Simulation summary

1. (100)-oriented Cr₃Zn₂O₈ surface [C2/m, No. 12], 9.5 Å film: HSE06 computed band gap 2.2 eV
2. (100)-oriented AuV surface [P2₁/m, No. 11], 10.9 Å film: HSE06 workfunction 4.1 eV
3. (100)-oriented CuSrSF surface [P4/nmm, No. 129], 13.6 Å film: HSE06 specific surface energy 0.6 J m-2
4. (100)-oriented Ni₂Pt₃Co₃ surface [Immm, No. 71], 9.1 Å film: PBEsol specific surface energy 2.6 J m-2